First-principles data

* Zr2TiGeO8 (space group I-4): r2SCAN computed minimum direct band gap 3.94 eV
* LiVO$_2$ (lithium vanadium oxide) (space group I4$_1$/amd): harmonic phonons (r²SCAN+U, with PBE+U's Born charges) minimum Γ-point optical phonon frequency using r2SCAN with a Hubbard U correction (imaginary modes negative) 141 cm⁻¹, highest zone-centre mode frequency from r²SCAN+U, neglecting LO–TO splitting 520 cm⁻¹, lowest phonon frequency at cell-doubling wave vectors (r2SCAN+U, negative if imaginary) 133 cm⁻¹, lowest phonon frequency ω$_{min}$ in r2SCAN+U (negative if imaginary, otherwise set to 0) 0 cm⁻¹, phonon ω$_{max}$ (r2SCAN+U) 766 cm⁻¹, ⟨ω$_{ph}$⟩ (r2SCAN+U) 389 cm⁻¹